Computed values

[r2SCAN] monoclinic GaCsHP3O10 (No. 13): stiffness matrix element C44 = 34.4 GPa, stiffness matrix element C55 = 26.1 GPa, stiffness matrix element C66 = 8.5 GPa, stiffness matrix element C15 = -6.0 GPa, stiffness matrix element C25 = 1.0 GPa, stiffness matrix element C35 = -13.0 GPa
[r2SCAN] orthorhombic Ga2ZnPdIr2Zr3 (No. 38): stiffness matrix element C11 = 170 GPa, stiffness matrix element C12 = 145 GPa, stiffness matrix element C13 = 142 GPa, stiffness matrix element C22 = 254 GPa, stiffness matrix element C23 = 118 GPa, stiffness matrix element C33 = 260 GPa
[r2SCAN] orthorhombic AuNi2Ba2 (No. 71): stiffness matrix element C44 = 16.1 GPa, stiffness matrix element C55 = 6.7 GPa, stiffness matrix element C66 = 27.2 GPa
[r2SCAN+rVV10] triclinic C10H8N4O2 (No. 2): stiffness matrix element C24 = 0.9 GPa, stiffness matrix element C25 = -0.2 GPa, stiffness matrix element C26 = -5.7 GPa, stiffness matrix element C34 = -1.2 GPa, stiffness matrix element C35 = 2.4 GPa, stiffness matrix element C36 = 0.0 GPa
[r2SCAN+U] monoclinic FeCoYO5 (No. 14): stiffness matrix element C44 = 79.7 GPa, stiffness matrix element C55 = 79.4 GPa, stiffness matrix element C66 = 85.7 GPa, stiffness matrix element C15 = 1.3 GPa, stiffness matrix element C25 = -0.7 GPa, stiffness matrix element C35 = 4.4 GPa
[r2SCAN] monoclinic ordered Hf2CuAs0.5P0.5 (No. 6): stiffness matrix element C44 = 136 GPa, stiffness matrix element C55 = 87.7 GPa, stiffness matrix element C66 = 101 GPa, stiffness matrix element C15 = -6.1 GPa, stiffness matrix element C25 = 8.6 GPa, stiffness matrix element C35 = -12.9 GPa
[r2SCAN+U] CaFe2O4-type Co2CaO4: stiffness matrix element C44 = 154 GPa, stiffness matrix element C55 = 116 GPa, stiffness matrix element C66 = 122 GPa
[r2SCAN] rhombohedral Au3Pd3Zr2 (No. 155): stiffness matrix element C11 = 215 GPa, stiffness matrix element C12 = 130 GPa, stiffness matrix element C13 = 165 GPa, stiffness matrix element C33 = 178 GPa, stiffness matrix element C44 = 73.0 GPa, stiffness matrix element C14 = 48.0 GPa
[r2SCAN] Zn2Al2S5 (P21): stiffness matrix element C46 = -0.1 GPa
[r2SCAN+rVV10] rhombohedral NiK4As2 (No. 166): stiffness matrix element C11 = 32.2 GPa, stiffness matrix element C12 = 11.9 GPa, stiffness matrix element C13 = 8.5 GPa, stiffness matrix element C33 = 43.5 GPa, stiffness matrix element C44 = 5.0 GPa, stiffness matrix element C14 = 1.1 GPa
[r2SCAN] orthorhombic CoTaB3 (No. 63): stiffness matrix element C44 = 194 GPa, stiffness matrix element C55 = 224 GPa, stiffness matrix element C66 = 211 GPa
[r2SCAN] monoclinic Co4Si5 (No. 11): stiffness matrix element C46 = -5.4 GPa